compound, space group, system, theory, result
Ru2SrPbO6, "Fm-3m, no. 225", at a pressure of 3 GPa, PBEsol, spin polarization P close to the Fermi level 14.78 %
Bi2S3, -, "free-standing 2D crystal, isotropic in-plane strain of +1%", LDA, CBM depth below vacuum 5.67 eV